PBE0-D3(BJ) run on the gas-phase reaction TiCl4(NH3) → TiCl4 + NH3 finished: Ti-L bond length in the reactant (L = leaving ligand, bound through N) = 2.273 Å, total Mayer-Wiberg bond order to the leaving ligand = 0.33, relaxed bond force constant k_relaxed for the bond that dissociates = 83 N/m, Σq_Bader over the atoms of the leaving ligand, reactant state = 0.10 e, ΔE_elec for dissociation into unrelaxed fragments = 114 kJ/mol
PBE0-D3(BJ) run on gas-phase reaction TiCl2(NMe2)2 → TiCl2(NMe2) + NMe2 finished: Ti-L bond length in the reactant (L = leaving ligand, bound through N) = 1.851 Å, total Mayer-Wiberg bond order to the leaving ligand = 1.12, relaxed bond force constant k_relaxed for the bond that dissociates = 361 N/m, Σq_Bader over the atoms of the leaving ligand, reactant state = -0.39 e, ΔE_elec for dissociation into unrelaxed fragments = 334 kJ/mol
PBE0-D3(BJ) run on gas-phase reaction Ti(NMe2)3(hmds) → Ti(NMe2)3 + hmds, hmds: bis(trimethylsilyl)amido finished: Ti-L bond length in the reactant (L = leaving ligand, bound through N) = 1.937 Å, total Mayer-Wiberg bond order to the leaving ligand = 0.86, relaxed bond force constant k_relaxed for the bond that dissociates = 242 N/m, Σq_Bader over the atoms of the leaving ligand, reactant state = -0.59 e, ΔE_elec for dissociation into unrelaxed fragments = 461 kJ/mol